Osmium substituting for iron (Os$_{\mathrm{Fe}}$) in AlFeCrHf in F$\bar{4}$3m (1/8 substitution) was studied in HSE06 (remark: doubtful: it includes the strain energy of another functional's geometry), where its substitution energy equals -1.81 eV.
Within HSE06, BiPbPO$_{5}$ in P$\bar{1}$ is found to have a calculated largest energy gap near the Fermi level of 4.725 eV and a calculated occupied-unoccupied gap of 4.725 eV.